Task: estimate the r2SCAN result for monoclinic intermetallic Sr3Rh2Ga4 [C2/m].
Answer: ρλ figure of merit along the worst transport axis 65.0 ×10⁻¹⁶ Ω m²

Task: estimate the r2SCAN result for tetragonal Ca2Rh5Ga2Si (calcium rhodium gallium silicide) [P4/mbm].
Answer: ρλ figure of merit along the worst transport axis 35.0 ×10⁻¹⁶ Ω m²

Q: What does r2SCAN+rVV10 give for BaIrSb2 [R-3m]?
A: The ρλ figure of merit along the worst transport axis is 37.1 ×10⁻¹⁶ Ω m².

Task: estimate the r2SCAN result for orthorhombic intermetallic Mn2Zn6Ga [Fmmm].
Answer: ρλ figure of merit along the worst transport axis 17.2 ×10⁻¹⁶ Ω m²

Task: estimate the r2SCAN result for monoclinic intermetallic Ba3Au4In7 [C2/m].
Answer: ρλ figure of merit along the worst transport axis 32.9 ×10⁻¹⁶ Ω m²

Q: What does r2SCAN+rVV10 give for Hf3Bi2Te2 [C2/m]?
A: The ρλ figure of merit along the worst transport axis is 136 ×10⁻¹⁶ Ω m².

Task: estimate the r2SCAN result for tetragonal intermetallic Ca3Au2Ga [P4/mmm].
Answer: ρλ figure of merit along the worst transport axis 16.9 ×10⁻¹⁶ Ω m²

Q: What does r2SCAN give for tetragonal TmNi2Ge2 (thulium nickel germanide) [I4/mmm]?
A: The ρλ figure of merit along the worst transport axis is 12.3 ×10⁻¹⁶ Ω m².

Q: What does r2SCAN give for tetragonal intermetallic HfTi2Al2 [P4/mbm]?
A: The ρλ figure of merit along the worst transport axis is 49.0 ×10⁻¹⁶ Ω m².

Q: What does r2SCAN+rVV10 give for tetragonal intermetallic Ba5Al4Bi5 [P4nc]?
A: The ρλ figure of merit along the worst transport axis is 76.3 ×10⁻¹⁶ Ω m².

Q: What does r2SCAN give for monoclinic Hf2ZnGe (hafnium zinc germanide) [P2_1/m]?
A: The ρλ figure of merit along the worst transport axis is 38.0 ×10⁻¹⁶ Ω m².

Q: What does r2SCAN+rVV10 give for Ni2AsS2 [P63/mmc]?
A: The ρλ figure of merit along the worst transport axis is 36.9 ×10⁻¹⁶ Ω m².